DFT results

r2SCAN ΔSCF on r2SCAN+rVV10 geometries run on clean Mo(110) surface, surface Mo atom (bonded to 10 Mo, and to Zn of the adsorbate; level with the adsorbate-free surface's top heavy atom; one of 4 alike) beside the adsorbed product of the step ZnEt* → Zn* + Et* (earlier: ZnEt2 dissociates at its bond to Et), coverage 0.89 per nm² (remark: its lab check passed, but had no case like this; the product may have lower forms) finished: E_B(Mo 3d5/2) (E_F = 0, calibrated to one experimental line) = 227.58 eV, molybdenum 3d5/2 core-electron binding energy shift (ΔCEBE) from the same level in the substrate = -0.31 eV, Mo 3d5/2 core-level shift excluding final-state screening, relative to the same line of the substrate = -0.22 eV, relaxation contribution to the Mo 3d5/2 chemical shift with respect to the substrate peak = -0.09 eV